Simulation summary

At the r2SCAN on HSE06 geometries level, a nearest-neighbor H_i–C_O pair in monoclinic hafnium dioxide (P21/c, No. 14) (charge 0, spin 1/2, on the O site with 3 Hf at a mean 2.08 Å, about C1 symmetry, nucleus: Hf with 6 O at 2.03 to 2.27 Å and 1 C at 2.30 Å, 2.3 Å from the atom with the most spin) (remark: this charge is never the stable one; the isotropic part lacks core polarization) shows a Hf-177 isotropic HFCC of 52.6 MHz and a ¹⁷⁷Hf anisotropic hyperfine parameter b (A∥ = a + 2b) of 5.57 MHz.